DFT results

| compound | symmetry | system | method | remark | result |
|---|---|---|---|---|---|
| monoclinic N4PbSi2 | Pm | under an applied pressure of 10 GPa | GFN1-xTB (tight binding) | doubtful | hole mass (harmonic mean over directions) 2.624 m_e |
| In2AlP2As | Imm2 | -1% uniaxial strain along [010] | PBE | - | hole mass (harmonic mean over directions) 0.188 m_e; energy relative to the unstrained cell 0.738 meV/atom; uniaxial stress, positive in tension -0.933 GPa |
| monoclinic S7SeW4 | Cm | ε_biax = -1.2% in the (100) plane | GFN1-xTB (tight binding) | - | hole mass (harmonic mean over directions) 1.145 m_e |
| TlPbBr3 | Pm-3m | - | WC | - | hole mass (harmonic mean over directions) 0.124 m_e |
| rhombohedral Al2BaO6Ti | R32 | - | PBEsol | - | hole mass (harmonic mean over directions) 0.992 m_e |
| trigonal SeTeZn2 | P3m1 | - | PBEsol | - | hole mass (harmonic mean over directions) 0.203 m_e |
| trigonal BeCd3S2Se2 | P3m1 | (11-20) biaxial strain, ε_∥ = +1%, ε_⊥ = 0 | PW91 | - | hole mass (harmonic mean over directions) 0.368 m_e |
| monoclinic AlAsGaP | Cm | +1.5% strain applied along the [100] axis | PBEsol | - | hole mass (harmonic mean over directions) 0.227 m_e; energy relative to the unstrained cell 1.777 meV/atom; uniaxial stress, positive in tension 1.771 GPa |
| rhombohedral SbScSe2Te | R3m | - | LDA (VWN) | - | hole mass (harmonic mean over directions) 0.786 m_e |
| CdBiSe2Cl | - | sheet | PBEsol | - | hole mass (harmonic mean over directions) 0.383 m_e |
| monoclinic O8Si3Sn | C2 | (001) biaxial strain, ε_∥ = -3.6%, ε_⊥ = 0 | revPBE+D3(BJ) | - | hole mass (harmonic mean over directions) 3.157 m_e |
| tetragonal lead scandium niobate | P4/mmm | - | rSCAN | doubtful | hole mass (harmonic mean over directions) 0.506 m_e |
| monoclinic KO3Cl | P21/m | - | PBEsol | doubtful | hole mass (harmonic mean over directions) 6.135 m_e |
| trigonal MgSSeZn | P3m1 | - | PBE | - | hole mass (harmonic mean over directions) 0.444 m_e |
| Li2Sn2O5 | Ccc2 | +1% uniaxial strain along [010] | PBEsol | doubtful | hole mass (harmonic mean over directions) 3.314 m_e |
| monoclinic GeN4Si2 | Pm | under an applied pressure of 6 GPa | LDA | - | hole mass (harmonic mean over directions) 1.078 m_e |
| trigonal Al2BN3 | P3m1 | under an applied pressure of 2 GPa | PBEsol | - | hole mass (harmonic mean over directions) 0.837 m_e |
| monoclinic Br4CdHg | C2/m | in the CdHgCl4 lattice | RPBE | doubtful | hole mass (harmonic mean over directions) 0.778 m_e |
| CaPbTi2O6 | P4mm | - | PBEsol | - | hole mass (harmonic mean over directions) 0.519 m_e |
| orthorhombic Pb4S3Se | Imm2 | - | PBE | doubtful | hole mass (harmonic mean over directions) 0.195 m_e |
| Na3WN3 | Cc | +1.5% biaxial strain in the (010) plane, other dimensions held | PBE | doubtful | hole mass (harmonic mean over directions) 3.391 m_e |
| monoclinic AgAsHgTe3 | Cc | - | PBEsol | doubtful | hole mass (harmonic mean over directions) 0.278 m_e |
| tetragonal BrCs6IO2 | P4/mmm | - | r2SCAN | - | hole mass (harmonic mean over directions) 1.028 m_e |
| MoW3Te8 | - | sheet | PBE | - | hole mass (harmonic mean over directions) 0.467 m_e |